Computed values

[r²SCAN+U] Ca₃Cu₂O₄Cl₂ (space group I4/mmm, no. 139): net moment = 0.00 μB per atom
[r²SCAN] ScTa₂Mn₉ (space group R3̄m, no. 166): net moment = 0.00 μB per atom
[r²SCAN+rVV10] OsI₂F₂ (space group Cmmm, no. 65): net moment = 0.00 μB per atom
[r²SCAN+rVV10] SrPa₂Cl₁₁ (space group I4/mcm, no. 140): net moment = 0.00 μB per atom
[r²SCAN] YFe₂B₂ (space group P1̄, no. 2): net moment = 0.00 μB per atom
[r²SCAN] Ce₂MgNi₂ (space group P4/mbm, no. 127): net moment = 0.23 μB per atom
[r²SCAN] YNb₂Mn₉ (space group C2/m, no. 12): net moment = 0.00 μB per atom
[r²SCAN+rVV10] LiYPaS₄ (space group Imma, no. 74): net moment = 0.14 μB per atom
[r²SCAN+rVV10] RbAgAuBr₆ (space group P1, no. 1): net moment = 0.11 μB per atom
[r²SCAN] La₂RhIr₃As₄ (space group P4̄m2, no. 115): net moment = 0.06 μB per atom
[r²SCAN] CaNiIrSi2 (space group I-4m2): net moment = 0.00 μB per atom
[r²SCAN] CaUSbO₂ (space group I4mm, no. 107): net moment = 0.00 μB per atom
[r²SCAN+U+rVV10] K₃HgMn₂Cl₉ (space group P3̄m1, no. 164): net moment = 0.00 μB per atom
[r²SCAN] VFeRhPt (space group Pmmm): net moment = 0.43 μB per atom
[r²SCAN] TlV₂S₄ (space group Imm2, no. 44): net moment = 0.00 μB per atom
[r²SCAN] Sc₆CoSe₂ (space group P6̄2m, no. 189): net moment = 0.00 μB per atom
[r²SCAN+U+rVV10] Na₄FeCl₆F (space group F4̄3m, no. 216): net moment = 0.00 μB per atom
[r²SCAN+U+rVV10] Fr₃Mn₂Br₇ (space group I4/mmm, no. 139): net moment = 0.00 μB per atom
[r²SCAN+U+rVV10] K4Mn3SnCl12 (space group Im-3m): net moment = 0.00 μB per atom
[r²SCAN+rVV10] Cs₂NpAt₆ (space group Fm3̄m, no. 225): net moment = 0.00 μB per atom
[r²SCAN] VMn₂As₄ (space group C2/m, no. 12): net moment = 0.00 μB per atom
[r²SCAN+rVV10] TlTcHBr₆ (space group P1, no. 1): net moment = 0.00 μB per atom
[r²SCAN+U+rVV10] Li₂FeI₄ (space group P4̄2m, no. 111): net moment = 0.00 μB per atom
[r²SCAN] YSc2In3 (space group P4/mmm): net moment = 0.00 μB per atom
[r²SCAN+U] MgFe₃(P₂O₇)₂ (space group P2₁/c, no. 14): net moment = 0.18 μB per atom
[r²SCAN] Rb₂BO₃ (space group P6₃/mmc, no. 194): net moment = 0.00 μB per atom
[r²SCAN] Cu₂MnAlSe₄ (space group I4̄, no. 82): net moment = 0.50 μB per atom
[r²SCAN] Y3ScAg2 (space group P4/mmm): net moment = 0.00 μB per atom
[r²SCAN+U] Cs₂NaPuCl₆ (space group I4/m, no. 87): net moment = 0.50 μB per atom
[r²SCAN] Sc₆Mg₅Zn (space group Cmmm, no. 65): net moment = 0.10 μB per atom
[r²SCAN+rVV10] V₃Te₄Se₂ (space group P3m1, no. 156): net moment = 0.00 μB per atom
[r²SCAN] Ni₃Cu (space group R3̄m, no. 166): net moment = 0.51 μB per atom